DFT results

Calculations on a neutral native Pt interstitial (Ptᵢ) in PtSn₃Se₈ (space group P2/m) (24-atom cell) with r2SCAN+D3(BJ) yield a largest shift of a host atom of 0.557 Å.
With PBE, we obtain for a neutral interstitial Li atom (Liᵢ) in SiO₂ (silicon(IV) oxide) (space group P6₃22) (36-atom cell) a largest shift of a host atom of 0.491 Å.